When BiSnRh (F4̄3m) is calculated with r2SCAN, the nearest neighbours (Rh–Bi) is 2.83 Å and the nearest neighbours (Rh–Sn) is 2.83 Å.

We ran r2SCAN on Hf6Co16Ge7 (Fm-3m) and found that its nearest neighbours (Co–Ge) is 2.35 Å and its nearest neighbours (Hf–Co) is 2.79 Å.

When Mg2Pd5Al (Pbam) is calculated with r2SCAN, the states at the Fermi level per eV per atom of its element (Pd 4d) is 0.12 and the states at the Fermi level per eV per atom of its element (Al 3p) is 0.38.

When BiLa₄NSe₂ (Cmcm) is calculated with r²SCAN+rVV10, the permittivity at 633 nm (ε1) is 6.9 and the permittivity at 633 nm (ε2) is 5.7.

When L10 MnIr (P4/mmm) is calculated with r2SCAN, the reflectance (450 nm) is 69 %, the reflectance (550 nm) is 64 %, the reflectance (633 nm) is 61 % and the reflectance (650 nm) is 61 %.

We ran r2SCAN on Rb3Pa2H2O5 (I4/mmm) and found that its plasma frequency is 0.26 eV, its rms Fermi velocity is 0.19 ×10⁵ m/s, its resistivity times mean free path is 168 ×10⁻¹⁶ Ω m², its lowest plasma frequency is 0.03 eV, its highest plasma frequency is 0.31 eV and its resistivity times mean free path along best axis is 113 ×10⁻¹⁶ Ω m².

We ran r²SCAN+U+rVV10 on MnRbBrCl₂ (R3̄m) and found that its quadrupole coupling size (Cl) is 10.6 MHz and its highest NQR line (Cl) is 5.65 MHz.

When Li2Tl (Cmcm) is calculated with r2SCAN, the energy of formation is -0.28 eV/atom.

We ran r2SCAN on CrSc₃C₄ (Immm) and found that its nearest neighbours (C–C) is 1.46 Å, its nearest neighbours (Cr–C) is 2.14 Å and its nearest neighbours (Sc–C) is 2.34 Å.

We ran r2SCAN on ScKO₂ (R3̄m) and found that its field gradient Vzz (K) is -6.29 ×10²¹ V/m², its field gradient's asymmetry (K) is 0.00, its quadrupole coupling size (K) is 9.17 MHz, its highest NQR line (K) is 4.58 MHz, its field gradient Vzz (Sc) is 3.08 ×10²¹ V/m² and its field gradient's asymmetry (Sc) is 0.00.

We ran r2SCAN on Y6MnGa2 (P-62m) and found that its states at the Fermi level is 0.70 per eV per atom.

We ran r2SCAN on Ca2AgF6 (P42/mnm) and found that its Neel temperature is 0.85 K, its mean field temperature is 12 K, its Curie Weiss temperature is -10 K, its magnon bandwidth is 6.2 meV and its fastest magnon speed is 5.2 km/s.